DFT results

[PET-OMat-S (machine-learned potential)] ThCr2Si2-type ScCo2Si2 (100) surface, film 5.6 angstroms in thickness: surface energy = 2.26 J/m²
[PBE] PbSi4Ge5 [I-4m2]: volume = 23.9 Å³ per atom